DFT results

We ran RPBE//rev-vdW-DF2 on the elementary step Al(CH3)3* → Al(CH3)2* + CH3* over Mo(321) in the presence of 3.6 preadsorbed N(CH3)2 species per nm² (slab cell with a surface area of 1.11 nm²) (remark: the layer rearranges into a higher form than its reference, and a lower one may exist) and found that its saddle-point energy with respect to the gaseous reactant is 1.86 eV.